Computed values

compound, space group, case, functional, remark, result
PtAl2 (platinum dialuminide), Fm-3m, "interstitial N atom (N_i), most stable position, N coordination: 4 Al + 1 Pt", r2SCAN meta-GGA, -, QTAIM atomic charge q(N) -2.15 e; N Bader volume 14.8 Å3
sinoite (disilicon dinitride oxide), -, interstitial B atom (B_i), r2SCAN with HSE06 band edges, a lower state may be missing; such peaks were too low in GaN, "E_em (radiative h⁺ capture, initial charge -1) 2.57 eV"
zinc blende GaN with Mg on 4.17% of the cation sites and Hf on 4.17% of the cation sites, -, "stress-free, one quasi-random Ga44Mg2Hf2N48 cell", r2SCAN meta-GGA, not checked against measurements, a-axis length 4.526 Å
low-density a-InGaZnO4 model with ρ = 5.24 g·cm⁻³, -, "In atom (bonded to 5 O and 1 H; to 5 O without the defect; 1.94 Å from the defect) at an O vacancy holding one H (charge +1; as H on metal; the missing O was bonded to 1 In, 1 Ga and 1 Zn; nearest metals Zn at 1.8 Å, In at 2.0 Å, Ga at 2.8 Å, Zn at 3.0 Å and Zn at 3.3 Å)", r2SCAN meta-GGA, "not checked against measurements; a learned potential made the glass; the structure isn't a minimum in HSE06; without the cell's charged background, about 0.2 eV higher per unit of positive charge; with the core hole its sign may differ", "initial-state In 1s core-level binding energy shift relative to the In average in the defect-free film 0.27 eV; In 1s binding energy shift without final-state effects, relative to the same atom in the absence of the defect 0.41 eV"
AlOs, Pm-3m, Os vacancy (V_Os), PBEsol + dilute-defect thermodynamics with r2SCAN vibrations, the same calculation in r2SCAN missed its lab check on diffusion in compounds; uses lower magnetic states in which it wasn't relaxed, "log10 c_eq (per lattice site) at 400 °C, stoichiometric composition -10.6; log10 of the equilibrium defect concentration per lattice site at 400 °C with 0.2 at.% excess Al -8.4; log10 of the equilibrium defect concentration per lattice site at 400 °C with 0.2 at.% excess Os -12.9"
isolated neutral F–Tc atom pair, -, "lowest state identified, spin-unrestricted SCF", scalar-relativistic LDA, unlike r2SCAN's, net number of unpaired electrons at 0.2 Å 0.00; net number of unpaired electrons at 1.3 Å 0.00
a-Al2O3 slab with 7.2 surface OH per nm², -, "reaction EtSH → SEt* + H* (by S-H scission; EtSH = ethanethiol), 1.11 nm² surface unit cell", r2SCAN+rVV10, one patch of a glass that a learned potential made; the slab has a lower form, "H-O distance of the bond formed in the reaction, in the product geometry 1.02 Å; S-Al distance of the bond formed in the reaction, in the product geometry 2.30 Å"
"single Mo adatom on Nb(1 ML, pseudomorphic)/W(110)", -, -, DFT (PBEsol), not checked against measurements; the added element's arrangement is assumed, "E_d (hopping, easiest direction) 0.373 eV"